First-principles data

| formula | space group | system | theory | remark | result |
|---|---|---|---|---|---|
| formation of Nb(CH2)(CH3)2Cl2 and NH3 from Nb(CH3)3Cl2 and NH2 via gas-phase abstraction | - | - | ωB97X-D3(BJ) | a species has a lower, rearranged form | 298 K reaction entropy at 1 bar 11.3 J/(mol K); ΔZPVE from reactants to products 5.9 kJ/mol |
| 4H-silicon carbide | P6_3mc, #186 | carbon–aluminum defect pair (CSi–AlSi), 4H polytype, charge 0, spin 1/2, on the quasi-cubic site of Si and the quasi-cubic site of Si, about C1 symmetry, nucleus: C with 3 Si at 1.85 to 1.87 Å and 1 Al at 1.96 Å, 3.26 Å from the atom with the most spin | HSE06 | - | ¹³C hyperfine tensor eigenvalue with the smallest absolute value -0.41 MHz; middle principal component of the carbon-13 HFC tensor (ordered by magnitude) -0.52 MHz; principal ¹³C hyperfine coupling constant of largest magnitude 29.6 MHz; core contribution to A_iso(¹³C) -11.4 MHz |
| zincblende aluminum phosphide | F-43m, #216 | chromium at the aluminum position (CrAl), defect conc. 1E20/cm3, q = +1, 2 unpaired e⁻, excl. free-carrier scattering | HSE06 (partly with r²SCAN force constants) + T-matrix and Boltzmann transport | the same calculation in r2SCAN missed its lab check on dopants that give free carriers; the defect's scattering is probably a little low; leaves out scattering by the defect's spin or reorientation | κ_lat at 300 K with boundary scattering (L = 20 nm) 11.2 W/m·K; κ_lat at 300 K with boundary scattering (L = 100 nm) 23.5 W/m·K; κ_lat at 300 K with boundary scattering (L = 1000 nm) 43.1 W/m·K |
| interstitial oxygen near the 4H-SiC(1-100)/SiO2 interface | - | depth 4.7 Å in amorphous SiO2 measured from interface 2, bonds to 1 O and 1 Si in the 0 charge state and to 2 Si in the -2 state | HSE06 | one site in one model; this method missed its lab check | disproportionation energy U_eff for 2 D^q → D^(q+1) + D^(q−1), q = -1 0.03 eV |